Simulation summary

According to MACE-MPA-0 (machine-learned potential), Mn5Ni (space group P-62m, no. 189) has a ΔE_f of 0.0 eV atom⁻¹.
At the LAK level, Hf2CN4 (space group P-3m1, no. 164) (remark: doubtful: it includes the strain energy of another functional's geometry) shows a ΔE_f of -1.4 eV atom⁻¹.
At the PBEsol level, W3NbMo2Pt2 (space group I212121, no. 24) shows a ΔE_f of -0.1 eV atom⁻¹.
According to HSE06, Y2ZrIr3 (space group P63/mmc) (remark: doubtful: it includes the strain energy of another functional's geometry) has a ΔE_f of -1.0 eV atom⁻¹.
According to PBEsol, Sr2Cu2In2Se3S3 (space group Cm, no. 8) has a ΔE_f of -0.9 eV atom⁻¹.
At the BEEF-vdW level, LaNi2SbN (space group Cmcm, no. 63) shows a ΔE_f of -0.6 eV atom⁻¹.
According to vdW-DF3-opt1, BeCdSnSiP4 (space group I-4, no. 82) has a ΔE_f of -0.2 eV atom⁻¹.
At the r2SCAN level, BaAl2Te4 (space group P4/nbm, no. 125) shows a ΔE_f of -1.1 eV atom⁻¹.
At the mBEEF level, Hf5MoSi4 (space group P4/m, no. 83) shows a ΔE_f of -0.7 eV atom⁻¹.
At the SevenNet-l3i5 (machine-learned potential) level, PbHfO3 (space group Ima2, no. 46) shows a ΔE_f of -2.5 eV atom⁻¹.
At the r2SCAN+SOC level, Zr6N5 (space group C2/m, no. 12) (remark: doubtful: it includes the strain energy of another functional's geometry) shows a ΔE_f of -1.8 eV atom⁻¹.
According to r2SCAN+rVV10, CaMgAl4 (space group F-43m, no. 216) has a ΔE_f of -0.2 eV atom⁻¹.
According to HSE06, ordered Ba0.5Sr0.5F (space group R-3m, no. 166) (remark: doubtful: it includes the strain energy of another functional's geometry) has a ΔE_f of -3.0 eV atom⁻¹.
According to PBEsol, Y2NiAs2 (space group P63/mmc, no. 194) has a ΔE_f of -1.3 eV atom⁻¹.
At the rVV10 level, Sr3Au2Pb4 (space group C2/m, no. 12) (remark: doubtful: it includes the strain energy of another functional's geometry) shows a ΔE_f of -0.5 eV atom⁻¹.
At the r2SCAN level, LuAlTa2O8 (space group P2, no. 3) shows a ΔE_f of -3.3 eV atom⁻¹.
At the PET-OMat-S (machine-learned potential) level, YScTe (space group P4/nmm, no. 129) shows a ΔE_f of -0.9 eV atom⁻¹.
According to HSE06, Cu2HgSnSe2Te2 (space group C2, no. 5) has a ΔE_f of -0.3 eV atom⁻¹.
At the LDA level, Cs2PdTe2 (space group Immm, no. 71) (remark: doubtful: it includes the strain energy of another functional's geometry) shows a ΔE_f of -0.9 eV atom⁻¹.
At the SevenNet-0 (machine-learned potential) level, ordered ZrTe0.5Se0.5 (space group Pmc21, no. 26) shows a ΔE_f of -1.0 eV atom⁻¹.
At the SevenNet-l3i5+D3(BJ) (machine-learned potential) level, a two-dimensional structure of TiP2O6F2 (space group P-3m1, no. 164) (1 layer thick) shows a ΔE_f of -2.6 eV atom⁻¹.
At the r2SCAN level, MgCd7Ga (space group Fmm2, no. 42) shows a ΔE_f of 0.0 eV atom⁻¹.
At the PBEsol level, V5SeS3 (space group Cm, no. 8) shows a ΔE_f of -1.0 eV atom⁻¹.
According to r2SCAN, Ni6Co3Cu2Al (space group Immm) (remark: doubtful: it includes the strain energy of another functional's geometry) has a ΔE_f of -0.1 eV atom⁻¹.